Simulation summary

According to r2SCAN+rVV10, Zn₃ONBr (space group #156) has a volume of 15.7 Å³ per atom.
At the HSE06 hybrid DFT level, CuSiPS (space group Pmn21) shows a calculated VBM–CBM gap of 1.13 eV.
According to r2SCAN+rVV10, Sr₃SnGeN₂ (space group #11) has a current spin polarization P (majority minus minority) of 0.0 %, an rms electron velocity at the Fermi level of 4.89 10⁵ m/s, a smallest principal plasma frequency of 0.50 eV, a ρλ of 50.0 10⁻¹⁶ Ω m², a resistivity × electron MFP, best axis of 17.6 10⁻¹⁶ Ω m² and a product of bulk resistivity and mean free path along the least favourable axis of 975.7 10⁻¹⁶ Ω m².
According to r2SCAN+rVV10, clausthalite (PbSe) has a static dielectric constant κ of 199.1. Measurements on it find a static permittivity of 280 (298 K).
According to r2SCAN+rVV10, CaC2-type BaO₂ has a crystallographic density Dx of 5.74 g cm⁻³, a signed distance to the hull of all other phases (positive above) of -218 meV per atom and an atomisation energy per atom of 4.81 eV/atom. Experimentally, it has a density of 5.43 g/cm³ (tetragonal).
At the r2SCAN meta-GGA level, intermetallic CaAu (space group #63) shows a bandwidth of hyperbolic dispersion of 0.00 eV, a chroma C* of 15, a CIELAB lightness of 73, an a* (redness/greenness) of 14, a CIELAB yellow-blue coordinate b* of 6 and a lowest of the three principal plasma energies of 4.07 eV.
At the r2SCAN+rVV10 level, the barium actinium telluride BaAcTe₄ (space group #99) shows a volume of 35.5 Å³ per atom.
According to r2SCAN+rVV10, ordered K₀.₅Na₀.₅AsH₂ (space group #140) has a volume of 18.1 Å³ per atom.